DFT results

Compound  Space group  Theory  Remark  Result
Cs2NaAsBr5Cl  I4mm, tetragonal  DFT (r2SCAN)  -  highest Γ-point phonon frequency of the simulation cell 207.9 cm⁻¹; mixing enthalpy with respect to Fm-3m Cs2NaAsBr6 and Fm-3m Cs2NaAsCl6 2.353 meV/atom
In4Co4BiSb3  P-43m, cubic  DFT (r2SCAN)  -  a-axis length 6.192 Å; ρ_calc 8.879 g cm⁻³; average nearest-neighbor distance 2.658 Å; minimum first-shell distance around Bi 2.751 Å; distance from Bi to its farthest first-shell neighbor 3.096 Å
Lu6CoRhNi4  I4/mmm  DFT (PBEsol)  -  magnetization M 0.0 μB per atom
Rh3Hg2Sb  P-3m1  SevenNet-l3i5 (machine-learned potential)  without LO-TO splitting  highest Γ-point phonon frequency 161 cm⁻¹